DFT results

We ran SevenNet-l3i5 (machine-learned potential) on Na6OTe2 (space group Fm-3m) and found that its atomic volume is 25.4 Å3/atom.
When CaLaAuGa (space group F-43m) is calculated with PET-OMat-S (machine-learned potential), the atomic volume is 25.9 Å3/atom.
We ran r2SCAN on CaPd2Pt2Ag (space group Imm2) and found that its atomic volume is 17.7 Å3/atom.
We ran PET-OMAD-S (machine-learned potential) on BaSrRu4Ge2AsP (space group Amm2) and found that its atomic volume is 19.2 Å3/atom.
When SrCaMgPBi (space group Cmc21) is calculated with PET-MAD-S 1.6 (machine-learned potential), the atomic volume is 29.3 Å3/atom.
We ran SCAN+rVV10 on Sr2PtAuN (space group P4/mmm) and found that its atomic volume is 21.8 Å3/atom.
We ran HSE06 on NbRh2Al3 (space group P4/mmm) (biaxial ε∥ = +1%, (001) plane) and found that its atomic volume is 14.4 Å3/atom.
When NbTa2W3 (space group P2/m) is calculated with MACE-MPA-0 (machine-learned potential), the atomic volume is 17.0 Å3/atom.